Simulation summary

crystal  case  functional  remark  smallest pseudocubic lattice constant [Å]  intermediate pseudocubic lattice parameter [Å]  length of the longest pseudocubic cell edge [Å]
(Y,Nb)-codoped HfO2 in the non-polar Pbcn phase, with Y on 3.12% and Nb on 3.12% of cation sites  fully relaxed, single Hf30YNbO64 SQS  PBEsol  not checked against measurements  4.913  5.203  5.717
tetragonal (P42/nmc) phase of HfO2 doped with Mn on 6.25% of cation sites, with 3.12% of the O sites vacant for charge compensation  fully relaxed, single Hf30Mn2O62 SQS  r2SCAN+rVV10  not checked against measurements; the tetragonal cell is distorted, and is tetragonal only on average  5.068  5.083  5.121
Gd:Hf0.5Zr0.5O2 in the antipolar Pbca phase, 6.25 cation% Gd, with compensating V_O on 1.56% of O sites  epitaxially strained to the (111) plane of the polar phase at -2% biaxial strain, in its own lowest-energy orientation, single Hf15Zr15Gd2O63 SQS  r²SCAN  not checked against measurements  5.011  5.076  5.232
HfO2 in the monoclinic P21/c phase  epitaxially strained to the (001) plane of the polar phase at -2% biaxial strain, in its own lowest-energy orientation  r²SCAN  not checked against measurements  4.929  5.142  5.362
Sn-doped non-polar orthorhombic HfO2 (Pbcn), Sn on 3.12% of cation sites, 3.12% of O sites vacant and uncompensated  fully relaxed, single Hf31SnO62 SQS  r²SCAN  not checked against measurements  4.907  5.216  5.731
monoclinic (P21/c) ZrO2 with Ge on 6.25% of cation sites, the dopants filling adjacent cation planes in turn, normal to the polar phase's b axis  Zr30Ge2O64 supercell, zero stress  r2SCAN+rVV10  not checked against measurements  5.129  5.153  5.358
monoclinic P21/c HfO2 with 9.38% cation-site Ba doping and 4.69% of O sites vacant for charge compensation  fully relaxed, single Hf29Ba3O61 SQS  HSE06  not checked against measurements  5.155  5.225  5.365
antipolar orthorhombic (Pbca) HfO2 with Si on 12.5% of the cation sites, with the dopants filling adjacent cation planes in turn, normal to the polar phase's a axis  Hf28Si4O64 supercell, zero stress  r2SCAN+rVV10  not checked against measurements  4.975  5.045  5.121